AlScO₃ (space group R32, No. 155), +1.5% equibiaxial strain in (11-20), other strain components zero by PBEsol => theoretical minimum direct band gap 4.428 eV
In2AlSb3 (space group I-4m2), +0.5% biaxial strain in the (001) plane by PBEsol (remark: without LO-TO splitting) => top zone-centre optical mode 302 1/cm
WNbS₄, ultrathin sheet, under an in-plane biaxial strain of +4% by LDA => work function Φ 6.2 eV
PtCo₄Ge (space group P-6m2, No. 187) by MACE-MPA-0 (machine-learned potential) => mean atomic volume 12 Å3/atom